First-principles data

formula	space group	functional	remark	energy of mixing from Nb5Rh and Nb5Co in the Cmmm structure [meV/atom]
RhCoNb10	C2/m	LDA	doubtful: it includes the strain energy of another functional's geometry	3.349